Simulation summary

BaLaPd4In2 in #187; r²SCAN; C_abs/V of a small sphere in water (400–700 nm): 27 μm²/μm³; C_abs/V of a small sphere in water (700–1350 nm): 6.0 μm²/μm³
ZnSi2P3 in #44; r²SCAN; C_abs/V of a small sphere in water (400–700 nm): 9.3 μm²/μm³; C_abs/V of a small sphere in water (700–1350 nm): 4.3 μm²/μm³
SrIrPtAl5 in #44; r²SCAN; C_abs/V of a small sphere in water (400–700 nm): 22 μm²/μm³; C_abs/V of a small sphere in water (700–1350 nm): 5.1 μm²/μm³
TaNiIrAl in #216; r²SCAN; C_abs/V of a small sphere in water (400–700 nm): 9.9 μm²/μm³; C_abs/V of a small sphere in water (700–1350 nm): 3.0 μm²/μm³